Crystal, Functional, Remark, Result
melt-quenched amorphous silicon lanthanum zirconium aluminum oxynitride (Si0.58La0.18Zr0.15Al0.09O1.093N0.514), r2SCAN, a learned potential made the glass, static dielectric constant 13.6
melt-quenched amorphous Hf0.95Ti0.05Ox, r2SCAN, a learned potential made the glass, static dielectric constant 18.8
melt-quenched amorphous silicon calcium oxynitride (Si0.77Ca0.23O0.294N0.984), r²SCAN+rVV10, a learned potential made the glass, density 2.961 g/cm³; Young's modulus 160 GPa; mean coordination of the cations 4.49; mean bond length 1.966 Å; formation energy -1.62 eV/atom
amorphous Ta44Si29Al21Ti6 oxide, r²SCAN+rVV10, a learned potential made the glass, density 4.961 g/cm³; Young's modulus 75.6 GPa; mean coordination of the cations 4.74; mean bond length 1.827 Å; formation energy -3.03 eV/atom
melt-quenched amorphous silicon zirconium oxynitride (Si0.93Zr0.07O0.898N0.735), r²SCAN with HSE06's shift, a learned potential made the glass, calculated Tauc gap 3.94 eV; refractive index at 633 nm 1.817
melt-quenched amorphous Si0.7Y0.3O1.85, r2SCAN, a learned potential made the glass, static dielectric constant 7.62
amorphous Ge36Sb27Te37, r²SCAN with HSE06's shift, "a learned potential made the glass; this method failed a lab check: Tauc gap, between like materials", calculated Tauc gap 0.347 eV
melt-quenched amorphous Al0.82Ti0.18O1.59, r²SCAN with HSE06's shift, a learned potential made the glass, calculated Tauc gap 4.29 eV; refractive index at 633 nm 1.816
amorphous Zn44Sn29In27 oxide, r²SCAN+rVV10, a learned potential made the glass, density 6.406 g/cm³; Young's modulus 115 GPa; mean coordination of the cations 5.16; mean bond length 2.070 Å; formation energy -1.70 eV/atom
amorphous Fe36Co32Ta20W12, r2SCAN, a learned potential made the glass, density 12.22 g/cm³; mean coordination 12.6; mean bond length 2.669 Å; formation energy 0.144 eV/atom
melt-quenched amorphous Hf0.52Zr0.33Y0.15O1.93, r2SCAN, a learned potential made the glass, static dielectric constant 19.6
amorphous Nb64Te36 oxide, r2SCAN, a learned potential made the glass, static dielectric constant 24.0
amorphous Ag10Se65S25, r²SCAN+rVV10, a learned potential made the glass, density 4.252 g/cm³; Young's modulus 16.6 GPa; mean coordination 2.51; mean bond length 2.413 Å; formation energy 0.0972 eV/atom
melt-quenched amorphous Te0.54Ge0.39Se0.07, r²SCAN+rVV10, a learned potential made the glass, density 5.327 g/cm³; Young's modulus 23.5 GPa; mean coordination 2.78; mean bond length 2.659 Å; formation energy 0.0323 eV/atom
amorphous hafnium zinc oxide (Zn/(Hf+Zn) = 0.4), r²SCAN+rVV10, a learned potential made the glass, density 8.216 g/cm³; Young's modulus 127 GPa; mean coordination of the cations 5.50; mean bond length 2.065 Å; formation energy -3.04 eV/atom
amorphous B57N27Si16 at 2.698 g/cm³, r²SCAN+rVV10, a learned potential made the glass, Young's modulus 291 GPa; mean coordination 4.27; mean bond length 1.744 Å; formation energy -0.313 eV/atom; pressure 2.9 GPa
melt-quenched amorphous Si0.94Al0.06O1.97, r²SCAN with HSE06's shift, a learned potential made the glass, calculated Tauc gap 7.57 eV; refractive index at 633 nm 1.469
melt-quenched amorphous Zn0.53In0.27Si0.2O1.33, r2SCAN, a learned potential made the glass, static dielectric constant 11.6
melt-quenched amorphous silicon magnesium lanthanum oxynitride (Si0.71Mg0.24La0.05O0.645N0.727), r²SCAN with HSE06's shift, a learned potential made the glass, refractive index at 633 nm 1.837
"melt-quenched amorphous silicon-boron-nitrogen-hydrogen (20 at.% Si, 29 at.% B, 21 at.% N and 30 at.% H, ρ = 1.978 g/cm³)", r²SCAN with HSE06's shift, a learned potential made the glass; this method failed a lab check: refractive index, refractive index at 633 nm 2.493
melt-quenched amorphous silicon aluminum yttrium oxynitride (Si0.53Al0.29Y0.18O1.611N0.103), a learned potential, -, density 2.996 g/cm³; number density 74.29 atoms/nm³; mean coordination of the cations 4.509
melt-quenched amorphous Ge0.45Se0.28S0.19As0.08, r2SCAN, a learned potential made the glass, static dielectric constant 16.3
melt-quenched amorphous ZnInSnOx (Zn:In:Sn = 49:38:13), r²SCAN+rVV10, a learned potential made the glass, density 6.325 g/cm³; Young's modulus 108 GPa; mean coordination of the cations 5.00; mean bond length 2.077 Å; formation energy -1.68 eV/atom
amorphous Ni69Co25P6, r2SCAN, a learned potential made the glass, density 8.725 g/cm³; mean coordination 12.1; mean bond length 2.468 Å; formation energy 0.0412 eV/atom